First-principles data

Q: What does r2SCAN+rVV10 give for a surface C atom (bonded to 3 H, and to C of the adsorbate; 0.8 Å below the adsorbate-free surface's top heavy atom) beside reacted C2H4 (turned into C3H7 (with CH3 from the slab, on Si)) on amorphous SiO2 surface at a coverage of 4.1 Si-CH3 groups per nm² (surface coverage 0.69 nm⁻²) (remark: one small patch, and a learned potential made the glass; other products may be lower)?
A: The carbon–hydrogen bond length is 1.09 Å and the d(C–C) to the adsorbate is 1.52 Å.

Q: What does r2SCAN+rVV10 give for a C atom (bonded to H, O and 2 C) of intact adsorbed AlMe2(OiPr) on amorphous Al2O3 surface at a coverage of 7.2 OH per nm² (surface coverage 0.90 nm⁻²) (remark: one small patch, and a learned potential made the glass; the surface is metastable, as it has a lower form; a bond of the surface opens)?
A: The carbon–hydrogen bond length is 1.09 Å, the carbon–oxygen bond length is 1.46 Å, the C–C bond length is 1.52 Å and the height above the topmost non-hydrogen atom of the adsorbate-free surface is 1.0 Å.

Task: estimate the r2SCAN+rVV10 result for a C atom (bonded to H, N and C) of intact adsorbed pyridine on bare Mo(110) slab (surface coverage 0.89 nm⁻²).
Answer: carbon–hydrogen bond length 1.09 Å, carbon–nitrogen bond length 1.38 Å, C–C bond length 1.44 Å and height above the topmost non-hydrogen atom of the adsorbate-free surface 2.2 Å

Task: estimate the r2SCAN+rVV10 result for a C atom (in C2H6Pt; bonded to 3 H and Pt; one of 2 alike) of reacted Pt(MeCp)Me3 (split into C2H6Pt (on Ru), C6H7 (on Ru) and CH3 (on Ru)) on bare Ru(0001) slab (surface coverage 0.99 nm⁻²) (remark: other products may be lower).
Answer: carbon–hydrogen bond length 1.09 Å, carbon–platinum bond length 2.05 Å and height above the topmost non-hydrogen atom of the adsorbate-free surface 3.8 Å

Task: estimate the r2SCAN+rVV10 result for a C atom (bonded to 3 H and C; one of 4 alike) of intact adsorbed Si(OEt)4 on amorphous HfO2 surface at a coverage of 6.7 OH per nm² (surface coverage 0.84 nm⁻²) (remark: one small patch, and a learned potential made the glass; a bond of the surface opens).
Answer: carbon–hydrogen bond length 1.09 Å, C–C bond length 1.51 Å and height above the topmost non-hydrogen atom of the adsorbate-free surface 1.2 Å